r²SCAN run on β-YF3, P_i finished: d_NN(P–Y) at q = -4 = 2.69 angstrom